At the ωB97M-V/SMD//B3LYP-D4 with 12 explicit outer waters plus a DLPNO-CCSD(T) correction found without them level, the ionization equilibrium [TeO(C2H3O2)(OH)4]⁻ ⇌ H⁺ + [TeO2(C2H3O2)(OH)3]²⁻ in water (ligand, in any protonation state: acetate) (remark: the same calculation in ωB97M-V/SMD missed its lab check; the method's mean absolute error on like measurements is 1.9 log units) shows an ionisation constant pKa at 25 °C of 9.7. At the hybrid DFT (HSE06) level, Y,Gd-codoped t-ZrO2 (P42/nmc) with 3.12% Y and 3.12% Gd on the cation sublattice and 1.56% of O sites vacant for charge compensation (zero external stress, random alloy modelled by one Zr30YGdO63 SQS) (remark: the same calculation in r2SCAN+rVV10 missed its lab check) shows a ⟨ε^S⟩, static relative permittivity of 44.1, a lowest principal low-frequency permittivity at constant strain, electronic plus ionic of 21.0, an intermediate principal value of the clamped static dielectric tensor of 54.5 and a maximum principal value of the clamped static dielectric tensor (constant strain) of 57.0. According to PBEsol ΔSCF on r2SCAN+rVV10 geometries, an N atom (in C9H17N2Zr; bonded to 2 C and Zr; one of 2 alike) of the adsorbed product of the step Si-H* + ZrCp(NMe2)3 → Si-Zr(C5H5)(NMe2)2* + HNMe2 on H-terminated Si(100)-(2×1) (one H per dimer atom) (coverage = 0.85/nm2) (remark: not checked against measurements; the product may have lower forms) has a core-electron binding-energy shift, N 1s, relative to N bonded to 2 C and Zr in ZrCp(NMe2)3 gas, averaged over 3 such sites of -0.07 eV. According to LAK on r2SCAN geometries, an In atom (neighbours O at 2.07, 2.11, 2.19, 2.27, 2.28 and 2.33 Å; nearest metal Zn at 2.99 Å; 6.43 Å from the defect) at an O vacancy holding one H (charge 0; as H on metal; the missing O was bonded to 1 In, 2 Ga and 1 Zn; nearest metals Ga at 1.8 Å, Zn at 2.1 Å, In at 2.3 Å, Ga at 2.4 Å and In at 3.3 Å) in amorphous InGaZnO4 (remark: not checked against measurements; a learned potential made the glass; it may ionize in a larger cell; the isotropic part lacks core polarization; this form is never the stable one in HSE06) has an isotropic hyperfine constant A_iso of ¹¹⁵In of 60.0 MHz, a ¹¹⁵In A-tensor principal value (smallest by absolute value) of 58.8 MHz, a principal value of A(¹¹⁵In) with the second-largest magnitude of 59.1 MHz and a ¹¹⁵In hyperfine coupling tensor principal component (largest in magnitude) of 62.1 MHz. At the r2SCAN+rVV10 level, polar orthorhombic (Pca21) HfO2 with Er on 6.25% of the cation sites and compensating vacancies on 1.56% of the O sites ((001) film at +2% biaxial strain, one quasi-random Hf30Er2O63 cell, uniform polarization reversal through the tetragonal structure) (remark: the tetragonal structure is no minimum here, so the path may pass by others; 4f levels left out) shows a volume per cation site at the transition state of 34.58 Å^3 and a calculated band gap (at the transition state) of 4.3 eV. According to r2SCAN+rVV10, the reaction (O)2AlEt* + H2O → (O)2Al(OH)* + C2H6 (co-reactant's ligand exchange; following O-H* + AlEt3 → O-AlEt2* + C2H6 and then O-H* + O-AlEt2* → (O)2AlEt* + C2H6; the grafted Al is bonded to two O and one OH of the surface) on hydroxyl-covered α-Al2O3(0001) surface bearing 15.3 bridging OH groups nm⁻² (lateral cell area of 1.37 nm²) (remark: not checked against measurements) has a reactant adsorption energy (negative if bound) of -0.67 eV, a reaction energy from separated reactants to separated products of -1.58 eV, a pre-desorption reaction energy, from separated reactants to adsorbed products of -1.84 eV and a desorption energy of the gaseous product of 0.26 eV. According to hybrid DFT (HSE06), interstitial Rh in β-silicon nitride (charge -2, spin 1/2, about C3h symmetry, nucleus: Si with 4 N at 1.77 to 1.85 Å and 1 Rh at 2.47 Å, 2.47 Å from the atom with the most spin, mean of 3 alike) (remark: this charge is never the stable one; the isotropic part lacks core polarization) has a Fermi-contact hyperfine coupling a for silicon-29 of -36.2 MHz and an anisotropic ²⁹Si hyperfine constant b (A∥ = a + 2b) of -7.02 MHz. According to LC-ωPBE-D3(BJ)/SMD//B3LYP-D4, the aqueous cleavage of the Si-N bond of Si(OPO(OH)2)(OH)2-NHSiH3 (a cluster model of nitride in phosphoric acid) by HF with H3PO4 (associative mechanism, 3 additional explicit waters, preformed etchant complex at 1 mol/L) (remark: this method missed its lab check) has a Gibbs free energy of the third intermediate (adduct) relative to the separated reactants at 25 °C of -46.4 kJ mol⁻¹, a ΔG(isolated reactants → Si–N cleavage TS4) at 25 °C of -14.3 kJ mol⁻¹ and a Gibbs free energy of the product complex relative to the separated reactants at 25 °C of -89.0 kJ mol⁻¹. According to harmonic transition-state theory on optB88-vdW//rev-vdW-DF2, the reaction Mo(PF3)6* → Mo(PF3)5* + PF3* on Mo(110) precovered with 4.6 H per nm² (1.75 nm² cell) (remark: the same calculation in rev-vdW-DF2 missed its lab check on clean surfaces' barriers; any barrier to entering the layer is left out; only an estimate, as no saddle converged; may be too fast, as any rise to the separated fragments isn't counted) has a decadic logarithm of the reactive sticking coefficient at 300 °C in the absence of blocking by the layer of -0.3. At the DFT-LDA level, a (100) superlattice of anatase TiO2 and GeO2 (3 and 1 cation planes in turn, stress-free, space group Pmma, the ideal anatase cell's axes) (remark: not checked against measurements) shows a unit-cell dimension a of 3.702 Å, a b-axis lattice constant of 3.740 Å, a length of lattice vector c of 9.427 Å and a V/Z of 32.63 Å^3. At the r2SCAN on r2SCAN+rVV10 geometries level, the reaction Si-Si + HBr → Si-Br + H-Si of one molecule with one Si-Si bond in a-SiO_x with x = 1.75 (simulation cell: Si40O70) (for one 2.35 Å bond taken as typical, between an attacked Si with 3 O and 1 Si nearest neighbours and a leaving Si with 3 O and 1 Si at 106°, 109° and 117° to the bond) (remark: barely checked against measurements; the glass is a bond-switching model; other bonds change too; probably about 0.2 eV too low, to judge by coupled cluster on molecules) shows a transition-state energy relative to the gas-phase molecule and pristine glass of 2.10 eV and an Ea (from the molecule's lowest state next to the bond) of 1.93 eV. According to r2SCAN+rVV10 on r2SCAN geometries, cleavage on the (100) plane of SiC (silicon carbide) (F-43m) (cleavage between adjacent Si and C planes spaced 1.09 Å apart) (remark: not checked against measurements; may depend on the slab's thickness) has a Griffith work of fracture after relaxation in a 1×1 in-plane cell (both fracture surfaces together) of 10.36 J m⁻² and a sum of the unrelaxed surface energies of the two cleavage faces (γ1 + γ2) of 11.12 J m⁻².